Calculated properties

* triclinic SrMo2(PO4)3 (#2): r2SCAN+U ratio of bulk modulus to shear modulus 1.26, speed of longitudinal sound waves 5.53 km/s, vt 3.44 km/s, average elastic wave velocity vm 3.79 km/s, Debye temperature TD 472 K, minimal lattice thermal conductivity (k_min) 1.2 W m-1 K-1